r²SCAN run on Cu2CdGeTe4 (I-42m), Si substituting for Te, 1 in 16 finished: calculated gap between filled and empty levels = 0.000 eV
HSE06 run on CaCuBi (#157), neutral Bi-on-Ca antisite (Bi_Ca), 27-atom host supercell finished: calculated gap between filled and empty levels = 0.000 eV